Simulation summary

At the PBEsol ΔSCF on r2SCAN+rVV10 geometries level, a surface Ir atom (bonded to 9 Ir, and to W of the adsorbate; level with the adsorbate-free surface's top heavy atom; one of 3 alike) beside the adsorbed product of the step W(CO)5* → W(CO)4* + CO* (earlier: W(CO)6 dissociates at its bond to CO) on clean Ir(111) (coverage 0.98 per nm²) (remark: its lab check passed, but had no case like this; the product may have lower forms) shows an Ir 4f7/2 core-level binding energy relative to E_F (calibrated against one experimental peak) of 60.50 eV and an iridium 4f7/2 core-electron binding energy shift (ΔCEBE) from the same level in the substrate of -0.31 eV.